Simulation summary

Within r²SCAN, the 197Au Mössbauer spectrum of Ba2Sr2Au3 (I213) is found to have a quadrupole splitting ΔEQ of Au of 2.15 mm/s, an EFG tensor eigenvalue Vzz for Au of 17.7 ×10²¹ V/m² and an EFG asymmetry (Au) of 0.95.
Within r²SCAN, the 193Ir nuclear gamma resonance (NGR) spectrum of Ti3MoIr2 (#65) is found to have a quadrupole splitting ΔEQ of Ir of 2.83 mm/s, an EFG tensor eigenvalue Vzz for Ir of 18.4 ×10²¹ V/m² and an EFG asymmetry (Ir) of 0.03.